Computed values

Crystal  Symmetry  System  Method  Remark  Formation energy [eV]
Ni4Hf3Si4  Immm  neutral hafnium vacancy (12-fold site), pure-element reservoirs, 33-atom supercell  DFT (PBEsol)  -  4.3
BaAu2GeSn  P4/nmm  neutral barium interstitial, pure-element reservoirs, 30-atom supercell  r²SCAN+D3(BJ)-ATM  -  2.2
Ti2FeLiO6  R3  neutral lithium-on-titanium antisite defect (6-fold site), pure-element reservoirs, 40-atom supercell  r²SCAN+rVV10  not the ground state; doubtful: it includes the strain energy of another functional's geometry  8.1
SnLa3Sb2  Immm  neutral oxygen interstitial, pure-element reservoirs, 30-atom supercell  SOGGA  doubtful: it includes the strain energy of another functional's geometry  -3.4